Relaxed structures from a DFT study of the aqueous cleavage of the Si-N bond of Si(NH2)2(OH)-NH2 (a cluster model of silicon nitride) by water; 3 further explicit waters

They can include metastable forms and fragments. Learned potentials proposed many of the starting structures.

An intermediate (15 H, 3 N, 5 O and 1 Si atoms, singlet), relaxed in B3LYP-D4 in a continuum of water:
24
pbc="F F F"
N -0.506 1.8 0.494
Si -0.475 0.074 0.632
N -0.675 -0.674 2.181
O 0.04 -0.772 -0.626
N -2.388 -0.054 0.24
O 1.58 0.308 1.268
O 3.094 1.206 -0.751
O 1.272 0.385 -2.551
O -1.303 -2.902 -1.32
H 0.258 2.362 0.857
H -1.386 2.301 0.592
H 0.136 -1.078 2.643
H -1.498 -1.244 2.362
H 1.593 -0.314 -3.14
H -2.675 -1.033 0.138
H -2.606 0.398 -0.654
H -3.003 0.367 0.944
H 2.169 0.67 0.545
H 3.143 2.174 -0.774
H 2.489 0.956 -1.502
H 0.754 -0.097 -1.806
H -0.966 -3.628 -0.775
H -0.766 -2.092 -1.035
H 1.721 0.885 2.036

An intermediate (15 H, 3 N, 5 O and 1 Si atoms, singlet), relaxed in B3LYP-D4 in a continuum of water:
24
pbc="F F F"
N 1.282 0.265 -2.048
Si 0.794 0.123 -0.154
N 0.693 1.848 -0.002
O -0.536 -0.747 -0.354
N 2.303 -0.634 0.233
O 0.509 0.075 1.979
O -1.945 0.94 2.59
O -2.853 0.202 0.173
O -0.516 -2.735 -2.046
H 1.393 -0.663 -2.47
H 0.545 0.732 -2.585
H 0.245 2.257 0.813
H 0.484 2.406 -0.827
H -0.514 -1.98 -1.37
H 2.383 -1.165 1.096
H 2.846 -1.078 -0.503
H 2.151 0.779 -2.225
H -0.4 0.387 2.26
H -2.39 0.704 1.729
H -2.398 0.413 3.267
H -1.925 -0.159 -0.084
H -3.019 0.946 -0.425
H -0.272 -3.523 -1.539
H 1.14 0.607 2.49
